Q: What does r2SCAN+rVV10 give for polar orthorhombic (space group No. 29, Pca2_1) Hf₀.₅Zr₀.₅O₂ containing Nb on 12.5% of cation sites and compensating cation-site vacancies on 3.12% of cation sites (zero pressure, one Zr₁₄Hf₁₃Nb₄O₆₄ SQS)?
A: The mean Born dynamical charge of Nb is 6.13 e, the mean Born dynamical charge of Hf is 5.31 e, the mean Born dynamical charge of Zr is 5.35 e and the mean Born dynamical charge of O is -2.63 e.